Within PET-OMat-S (machine-learned potential), monoclinic Pb4S2SeTe (Pm) (remark: doubtful: it includes the strain energy of another functional's geometry) is found to have a formation energy of -0.5 eV per atom.
tetragonal ordered Hf0.75Zr0.25O2 (P-42m) was studied in SevenNet-0 (machine-learned potential), where its formation energy equals -3.5 eV per atom.
rhombohedral Al2CTe (R3m) was studied in PBE, where its formation energy equals 0.0 eV per atom.
Within PBE, monoclinic manganese iridium boride Mn5Ir7B3 (P2/m) is found to have a formation energy of -0.2 eV per atom.
Within PBEsol, monoclinic hafnium molybdenum nitride HfMo2N3 (C2/m) (C2/m order with 50% unlike pairs) is found to have a formation energy of -0.9 eV per atom.
Within PBE+U, tetragonal strontium chromium tantalum oxide Sr3CrTaO7 (I4mm) is found to have a formation energy of -3.2 eV per atom.
Within PET-MAD-S 1.6 (machine-learned potential), trigonal ordered Ga0.375Al0.625N (P3m1) (P3m1 order with 25% unlike pairs) is found to have a formation energy of -1.3 eV per atom.
Hg4Zn2Se3Te3 (Pm) was studied in PBEsol, where its formation energy equals -0.3 eV per atom.
Within PBE, hexagonal cobalt nickel zinc phosphide Co9Ni3Zn2P7 (P-6) is found to have a formation energy of -0.5 eV per atom.
tetragonal barium copper zirconium oxide BaCuZrO4 (I4mm) was studied in PBEsol, where its formation energy equals -2.4 eV per atom.
LaLuSc2O6 (P-3m1) was studied in SevenNet-0 (machine-learned potential), where its formation energy equals -3.5 eV per atom.
monoclinic PdCu4Al4Sn intermetallic (Cm) was studied in PBEsol, where its formation energy equals -0.3 eV per atom.
Bi2SbSe3 (P3m1) was studied in optB86b-vdW (remark: doubtful: it includes the strain energy of another functional's geometry), where its formation energy equals -0.3 eV per atom.
Within r²SCAN, hexagonal CaPb2 intermetallic (P63/mmc) is found to have a formation energy of -0.4 eV per atom.
Within PBEsol, orthorhombic Hg8S4SeTe3 (Cmm2) is found to have a formation energy of 0.1 eV per atom.
An ultrathin sheet of hafnium zirconium tin selenide HfZrSnSe6 was studied in MACE-MPA-0 (machine-learned potential), where its formation energy equals -1.0 eV per atom.
Dy2Mn3Sb3O14 (C2/m) was studied in PBE+U, where its formation energy equals -2.5 eV per atom.
Within r²SCAN, orthorhombic Ge3Mo2Nb2Si5 (Amm2) is found to have a formation energy of -0.3 eV per atom.
Within PBE, hexagonal PbSi (P63/mmc) is found to have a formation energy of 0.6 eV per atom.
rhombohedral Ge7Si4Sn3 (R3m) (R3m order with 14% unlike pairs) was studied in MACE-MPA-0 (machine-learned potential), where its formation energy equals 0.1 eV per atom.
rhombohedral As2GaSb (R3m) was studied in LDA, where its formation energy equals 0.1 eV per atom.
trigonal AsBi2ClY2 (P3m1) was studied in PBE+D3(BJ), where its formation energy equals -0.7 eV per atom.
Within r²SCAN, cubic barium titanium tin oxide Ba2TiSnO6 (Fm-3m) is found to have a formation energy of -2.9 eV per atom.
Within PBE, ZrNbC2 (P4/mmm) is found to have a formation energy of -0.8 eV per atom.